First-principles data

formula & space group & functional & magnetization M [μB/atom] \\
\hline
MnFeIrO4 & Imma & DFT (r2SCAN) & 0.00 \\